DFT results

Q: What does WC give for Pd3AgCo4 (R-3m) (remark: doubtful: it includes the strain energy of another functional's geometry)?
A: The energy of mixing from CoAg and CoPd in the R-3m structure is 14.14 meV/atom.

Q: What does PBE give for Al4AsPSb2 (Pm)?
A: The lattice constant a is 5.899 Å, the lattice constant b is 4.183 Å and the lattice constant c is 8.394 Å.

Task: estimate the r2SCAN result for B20 RuSi (remark: doubtful: it includes the strain energy of another functional's geometry).
Answer: formation energy -0.65 eV per atom
Experiment gives RuSi (phase not stated) a formation enthalpy of -84.5 kJ/mol (298 K).

Q: What does PBE+D3(BJ) give for the neutral antimony self-interstitial (Sb_i) in B3P2Sb (P3m1) (24-atom cell, μi = μi(pure element)) (remark: doubtful: it includes the strain energy of another functional's geometry)?
A: The formation energy is 7.08 eV.

Q: What does LDA give for a 2D sheet of Sb2Se2Te (R3m) (1-layer slab) (remark: doubtful: it includes the strain energy of another functional's geometry)?
A: The formation energy is -0.15 eV per atom.

Task: estimate the PBE result for the (001) surface of NbW (P21/m) (15.9 Å film).
Answer: work function 3.70 eV

Q: What does PBEsol give for NbSiAs (P4/nmm)?
A: The density of states within about 0.2 eV of the Fermi level is 0.196 states/eV per atom.

Q: What does PBE give for Mg4SiGe (P4/mmm)?
A: The lattice constant a is 4.517 Å and the lattice constant c is 6.381 Å.

Q: What does LDA give for a 2D sheet of SnPbO2 (Pmm2) (2-layer) (remark: doubtful)?
A: The ionization potential is 4.45 eV.

Q: What does PBEsol give for a (001) slab of TaC (≈9 Å thick, Ta → Nb substitution at the outermost Ta sites)?
A: The mean distance to the nearest neighbour is 2.131 Å, the height between the outermost atoms is 6.721 Å and the distance from a replaced site to the nearest atom of the rest of the film is 2.051 Å.

Q: What does MACE-MPA-0 (machine-learned potential) give for Ti4Hf2SiGeO16 (I222)?
A: The volume is 11.8 Å³ per atom.

Task: estimate the HSE06 result for the (10-10) surface of hexagonal-diamond Ge (P63/mmc) (13.9 Å film, hydrogen-capped).
Answer: theoretical smallest direct gap 1.252 eV